Compound & Symmetry & Method & Remark & Result \\
\hline
film of Au(100) on TiAlN2(001) [rock salt (100)] & - & r2SCAN+rVV10 & - & W_sep 2.20 J m-2; shortest interfacial contact distance 2.60 Å; contact potential difference Φ(film) − Φ(substrate) 3.47 eV \\
P-3m1 Mg3Sb2(0001) on F-43m GaAs(110) & - & r2SCAN+rVV10 with HSE06 band edges & - & VBM of the film relative to the substrate 0.351 eV; CBM of the film relative to the substrate -0.438 eV \\
film of V3B4(001) on RbLuS2(0001), lattice match 3 & - & r2SCAN+rVV10 & this method failed a lab check: work of separation & W_sep 0.280 J m-2 \\
film of Pt(111) on rhombohedral LaAlO3(0001) & - & r2SCAN+rVV10 & this method failed a lab check: work of separation & W_sep 1.02 J m-2 \\
film of t-HfO2(101) on GdVO4(100) & - & r2SCAN+rVV10 & - & W_sep 1.43 J m-2; shortest interfacial contact distance 2.08 Å; interfacial dipole energy -0.396 eV \\
Cr(110) on fluorite-structured SrF2(110) & - & r2SCAN+rVV10 with HSE06 band edges & - & barrier height ΦBn 2.84 eV \\
film of LiZn(100) on TiO2(100) (P42/mnm) & - & r2SCAN+rVV10 & - & shortest interfacial contact distance 1.79 Å; interfacial dipole energy -2.09 eV \\
film of NiAl(110) on YScO3(001) & - & r2SCAN+rVV10 & this method failed a lab check: work of separation & W_sep 1.72 J m-2 \\
NaHoS2(10-14)/AgCu2PS4(010) heterostructure & - & r2SCAN+rVV10 with HSE06 band edges & 4f levels left out & VBM of the film relative to the substrate -0.158 eV; CBM of the film relative to the substrate 0.458 eV \\
LaTaN3 & #14 & r2SCAN & - & volume per atom 14 Å³/atom \\
Sc3AlO6 & R-3 & r2SCAN & - & bulk modulus 194 GPa \\
Zr(0001) on KCl(001) (rock salt structure) & - & r2SCAN+rVV10 with HSE06 band edges & - & barrier height ΦBn 1.81 eV \\
Ag(111)/rhombohedral GeTe(11-20) & - & r2SCAN+rVV10 with HSE06 band edges & this method failed a lab check: a barrier's change between two metals on one substrate & barrier height ΦBn 0.494 eV \\
film of Mg(0001) on RbI(100), lattice match 2 & - & r2SCAN+rVV10 & this method failed a lab check: work of separation & W_sep 0.197 J m-2 \\
Im-3m Na(110) on Fd-3m LaPt2(100), fit 2 & - & r2SCAN+rVV10 & - & W_sep 1.25 J m-2; shortest interfacial contact distance 2.78 Å; contact potential difference Φ(film) − Φ(substrate) -1.08 eV \\
Si2N2O(010)/AlTaO4(010) heterostructure & - & r2SCAN+rVV10 with HSE06 band edges & - & VBM of the film relative to the substrate 1.49 eV; CBM of the film relative to the substrate 3.16 eV \\
Au(111)/Li3P(10-10) & - & r2SCAN+rVV10 with HSE06 band edges & this method failed a lab check: a barrier's change between two metals on one substrate & barrier height ΦBn 0.422 eV; barrier height ΦBp 0.863 eV \\
film of AuSn4(010) on BiF3(010) & - & r2SCAN+rVV10 & this method failed a lab check: work of separation & W_sep 0.304 J m-2 \\
NiAl on In2AsP(110) & - & r2SCAN with HSE06 band edges & this method failed a lab check: a barrier's change between two contacts on one III–V crystal; this method failed a lab check: a barrier's change between two nitrides or other such compounds on Si or Ge & barrier height ΦBn -0.140 eV; barrier height ΦBp 0.890 eV \\
Nb3Ge(100)/Bi2TeO6(010) & - & r2SCAN+rVV10 with HSE06 band edges & this method failed a lab check: a barrier's change between two metals on one substrate & barrier height ΦBn 0.175 eV; barrier height ΦBp 2.79 eV \\
film of Bi(0001) on hexagonal Co(0001), lattice match 2 & - & r2SCAN+rVV10 & - & W_sep 1.35 J m-2; shortest interfacial contact distance 2.62 Å; contact potential difference Φ(film) − Φ(substrate) -1.11 eV \\
film of NaBr(100) on SrHfO3(010) & - & r2SCAN+rVV10 & - & W_sep 1.04 J m-2; shortest interfacial contact distance 2.43 Å; interfacial dipole energy 1.12 eV \\
film of Cu(111) on orthorhombic CsPbBr3(010) & - & r2SCAN+rVV10 & - & shortest interfacial contact distance 2.55 Å; interfacial dipole energy 0.0182 eV \\
film of Ti(10-10) on NiSb2(101), lattice match 2 & - & r2SCAN+rVV10 & - & W_sep 3.11 J m-2; shortest interfacial contact distance 2.50 Å; contact potential difference Φ(film) − Φ(substrate) -0.779 eV \\